Computed values

a 3-layer stack of H-MoTe2 in AbA BcB CaC stacking, sites lettered from the bottom, anions in capitals, doped by two symmetric gates, carriers at 300 K, atoms held fixed / rev-vdW-DF2 with spin-orbit coupling (remark: not checked against measurements) / carrier fraction in layer 1 (counted from the bottom) at 0.3×10¹³ cm⁻² hole doping: 0.04 / carrier fraction in layer 2 (counted from the bottom) at 0.3×10¹³ cm⁻² hole doping: 0.21 / carrier fraction in layer 3 (counted from the bottom) at 0.3×10¹³ cm⁻² hole doping: 0.75 / fractional carrier population of layer 1 from the bottom at an n-type doping of 0.3×10¹³ cm⁻²: 0.41 / fractional carrier population of layer 2 from the bottom at an n-type doping of 0.3×10¹³ cm⁻²: 0.44 / fractional carrier population of layer 3 from the bottom at an n-type doping of 0.3×10¹³ cm⁻²: 0.15